CaHfPb2O6 [F-43m] was studied in SCAN, where its strong optical absorption onset E_onset at 10 μm⁻¹ equals 3.843 eV, its R at 589 nm equals 17.11 %, its index of refraction at 589 nm equals 2.410, its imaginary refractive index (589 nm) equals 0.000, its index of refraction at 193 nm equals 2.063 and its imaginary refractive index (193 nm) equals 1.221. BaLaFeTiO₆ [No. 82] was studied in GGA-PBEsol (remark: not the ground state), where its strong optical absorption onset E_onset at 10 μm⁻¹ equals 1.959 eV, its R at 589 nm equals 28.33 %, its index of refraction at 589 nm equals 3.120, its imaginary refractive index (589 nm) equals 0.662, its index of refraction at 193 nm equals 2.076 and its imaginary refractive index (193 nm) equals 0.907. Within r2SCAN meta-GGA, body-centered cubic silver phosphate (-1.6% [001] uniaxial strain) is found to have a strong optical absorption onset E_onset at 10 μm⁻¹ of 4.134 eV, a R at 589 nm of 12.57 %, an index of refraction at 589 nm of 2.096, an imaginary refractive index (589 nm) of 0.058, an index of refraction at 193 nm of 2.013 and an imaginary refractive index (193 nm) of 0.945. Measurements on unstrained Ag3PO4 (cubic H2_1, P-43n) find a refractive index of 1.975 (at 589 nm). HgZn₅S₅Se [No. 156] (uniaxial strain ∥ [0001]: -2.4%, transverse dimensions constant) was studied in HSE06 hybrid DFT, where its strong optical absorption onset E_onset at 10 μm⁻¹ equals 4.169 eV, its R at 589 nm equals 17.58 %, its index of refraction at 589 nm equals 2.444, its imaginary refractive index (589 nm) equals 0.003, its index of refraction at 193 nm equals 2.844 and its imaginary refractive index (193 nm) equals 1.276. Li6PO5I [F-43m] was studied in HSE06 hybrid DFT, where its strong optical absorption onset E_onset at 10 μm⁻¹ equals 7.593 eV, its R at 589 nm equals 6.923 %, its index of refraction at 589 nm equals 1.714, its imaginary refractive index (589 nm) equals 0.000, its index of refraction at 193 nm equals 2.047 and its imaginary refractive index (193 nm) equals 0.000. Pb₃HgSe₂Te₂ [No. 38] was studied in GAM, where its strong optical absorption onset E_onset at 10 μm⁻¹ equals 1.321 eV, its R at 589 nm equals 53.51 %, its index of refraction at 589 nm equals 4.923, its imaginary refractive index (589 nm) equals 2.697, its index of refraction at 193 nm equals 1.163 and its imaginary refractive index (193 nm) equals 1.647. MgZn₇S₇Se [No. 156] (using the CdZn₇S₇Se cell parameters) was studied in r2SCAN meta-GGA, where its strong optical absorption onset E_onset at 10 μm⁻¹ equals 3.964 eV, its R at 589 nm equals 18.06 %, its index of refraction at 589 nm equals 2.478, its imaginary refractive index (589 nm) equals 0.001, its index of refraction at 193 nm equals 2.961 and its imaginary refractive index (193 nm) equals 2.031. MgLi2SiS4 [P1] was studied in HSE06 hybrid DFT, where its strong optical absorption onset E_onset at 10 μm⁻¹ equals 4.749 eV, its R at 589 nm equals 13.92 %, its index of refraction at 589 nm equals 2.190, its imaginary refractive index (589 nm) equals 0.000, its index of refraction at 193 nm equals 2.874 and its imaginary refractive index (193 nm) equals 1.281. InGa₆P₄Sb₃ [No. 8] (uniaxial strain ∥ [010]: +1.5%, transverse dimensions constant) was studied in r2SCAN meta-GGA, where its strong optical absorption onset E_onset at 10 μm⁻¹ equals 1.942 eV, its R at 589 nm equals 38.86 %, its index of refraction at 589 nm equals 4.186, its imaginary refractive index (589 nm) equals 0.702, its index of refraction at 193 nm equals 1.101 and its imaginary refractive index (193 nm) equals 2.579. Within r2SCAN meta-GGA, tetragonal SrSnO3 [I4/mcm] (-3.6% uniaxial strain along [110]) is found to have a strong optical absorption onset E_onset at 10 μm⁻¹ of 4.278 eV, a R at 589 nm of 11.25 %, an index of refraction at 589 nm of 2.009, an imaginary refractive index (589 nm) of 0.000, an index of refraction at 193 nm of 2.301 and an imaginary refractive index (193 nm) of 0.324. Within HSE06 hybrid DFT, BeNa₂GeS₄ [No. 82] (using the BeAg₂GeS₄ cell parameters) is found to have a strong optical absorption onset E_onset at 10 μm⁻¹ of 4.748 eV, a R at 589 nm of 13.21 %, an index of refraction at 589 nm of 2.142, an imaginary refractive index (589 nm) of 0.000, an index of refraction at 193 nm of 2.656 and an imaginary refractive index (193 nm) of 1.165. Within HSE06 hybrid DFT, zinc telluride [No. 136] is found to have a strong optical absorption onset E_onset at 10 μm⁻¹ of 3.380 eV, a R at 589 nm of 22.62 %, an index of refraction at 589 nm of 2.814, an imaginary refractive index (589 nm) of 0.002, an index of refraction at 193 nm of 2.176 and an imaginary refractive index (193 nm) of 2.262. In experiments on ZnTe (F-43m), the refractive index is 3.1 (300 K, near band gap, long-wavelength side). TlSe-type indium monotelluride (+2.4% [001] uniaxial strain) was studied in BEEF-vdW, where its strong optical absorption onset E_onset at 10 μm⁻¹ equals 1.585 eV, its R at 589 nm equals 47.38 %, its index of refraction at 589 nm equals 4.755, its imaginary refractive index (589 nm) equals 1.740, its index of refraction at 193 nm equals 0.837 and its imaginary refractive index (193 nm) equals 1.924. La2PbI2 [R-3m] (-1% biaxial strain in the (001) plane) was studied in GW (G₀W₀@r2SCAN), where its strong optical absorption onset E_onset at 10 μm⁻¹ equals 0.860 eV, its R at 589 nm equals 24.46 %, its index of refraction at 589 nm equals 2.492, its imaginary refractive index (589 nm) equals 1.001, its index of refraction at 193 nm equals 1.624 and its imaginary refractive index (193 nm) equals 1.807. Within GGA-PBEsol, BaNbSbO6 [P312] is found to have a strong optical absorption onset E_onset at 10 μm⁻¹ of 3.706 eV, a R at 589 nm of 13.45 %, an index of refraction at 589 nm of 2.158, an imaginary refractive index (589 nm) of 0.000, an index of refraction at 193 nm of 1.882 and an imaginary refractive index (193 nm) of 0.593. Within QSGW, krypton [No. 225] is found to have a strong optical absorption onset E_onset at 10 μm⁻¹ of 12.73 eV, a R at 589 nm of 2.249 %, an index of refraction at 589 nm of 1.353, an imaginary refractive index (589 nm) of 0.000, an index of refraction at 193 nm of 1.393 and an imaginary refractive index (193 nm) of 0.000. In the lab, Kr (solid, Fm-3m) shows a refractive index of 1.346 (at 546.1 nm, solid at the triple point). Within HSE06+D3(BJ), ordered Hf₀.₇₅Zr₀.₂₅Se₂ [No. 166] is found to have a strong optical absorption onset E_onset at 10 μm⁻¹ of 2.131 eV, a R at 589 nm of 38.23 %, an index of refraction at 589 nm of 4.198, an imaginary refractive index (589 nm) of 0.408, an index of refraction at 193 nm of 2.129 and an imaginary refractive index (193 nm) of 1.811. Within GGA-PBEsol, the cesium potassium thallium chloride CsK₂TlCl₄ [No. 10] (+1.5% biaxial strain in (010), no Poisson relaxation) is found to have a strong optical absorption onset E_onset at 10 μm⁻¹ of 4.463 eV, a R at 589 nm of 8.624 %, an index of refraction at 589 nm of 1.831, an imaginary refractive index (589 nm) of 0.000, an index of refraction at 193 nm of 1.577 and an imaginary refractive index (193 nm) of 0.686. Within HSE06 hybrid DFT, Tl₂Al₂Se₃S [No. 6] is found to have a strong optical absorption onset E_onset at 10 μm⁻¹ of 3.565 eV, a R at 589 nm of 20.30 %, an index of refraction at 589 nm of 2.640, an imaginary refractive index (589 nm) of 0.000 and an imaginary refractive index (193 nm) of 1.917. Within GGA-PBEsol, the cadmium hafnium fluoride CdHfF₆ [No. 225] is found to have a strong optical absorption onset E_onset at 10 μm⁻¹ of 6.893 eV, a R at 589 nm of 3.309 %, an index of refraction at 589 nm of 1.445, an imaginary refractive index (589 nm) of 0.000, an index of refraction at 193 nm of 1.760 and an imaginary refractive index (193 nm) of 0.015. Within B3LYP, Rb2CsYF6 [Fm-3m] is found to have a strong optical absorption onset E_onset at 10 μm⁻¹ of 9.252 eV, a R at 589 nm of 2.770 %, an index of refraction at 589 nm of 1.399, an imaginary refractive index (589 nm) of 0.000, an index of refraction at 193 nm of 1.481 and an imaginary refractive index (193 nm) of 0.000. the lithium silver sulfide Li₅AgS₄ [No. 12] was studied in HSE06 hybrid DFT, where its strong optical absorption onset E_onset at 10 μm⁻¹ equals 1.645 eV, its R at 589 nm equals 37.45 %, its index of refraction at 589 nm equals 2.126, its imaginary refractive index (589 nm) equals 1.956, its index of refraction at 193 nm equals 2.050 and its imaginary refractive index (193 nm) equals 0.760. Within r2SCAN meta-GGA, PbTiGeO₅ [No. 15] (external pressure of 4 GPa) is found to have a strong optical absorption onset E_onset at 10 μm⁻¹ of 3.061 eV, a R at 589 nm of 18.27 %, an index of refraction at 589 nm of 2.493, an imaginary refractive index (589 nm) of 0.000, an index of refraction at 193 nm of 2.131 and an imaginary refractive index (193 nm) of 1.131. the magnesium mercury sulfide MgHg₂S₃ [No. 8] (Cm-ordered) was studied in HSE06 hybrid DFT, where its strong optical absorption onset E_onset at 10 μm⁻¹ equals 2.922 eV, its R at 589 nm equals 18.42 %, its index of refraction at 589 nm equals 2.479, its imaginary refractive index (589 nm) equals 0.228, its index of refraction at 193 nm equals 2.149 and its imaginary refractive index (193 nm) equals 0.878.